Computed values

- Cu₁₁Co (C2/m), +4.5% biaxial strain in (010), no Poisson relaxation: GGA-PBEsol net magnetic moment μ 0.1 μB/atom